First-principles data

near-interfacial O_i defect in a heterostructure of a-Al₂O₃ on bixbyite In₂O₃(001), 7.5 Å into the bixbyite In2O3 from interface 1, bonded to 1 In + 2 O at charge +2, bonded to 4 In at charge -2
functional: HSE06
remark: one site in one model; a metastable level; the defect moves or rebonds away from this site; its depth differs with its charge; this method missed its lab check
E(-1/-2) − E_V in bixbyite In₂O₃: 1.97 eV
transition level below conduction band of bixbyite In2O3 (-1/-2): 0.63 eV
E(-1/-2) − E_V, with E_V of amorphous Al₂O₃: 2.06 eV
trap level (-1/-2) below E_C of a-Al₂O₃: 3.38 eV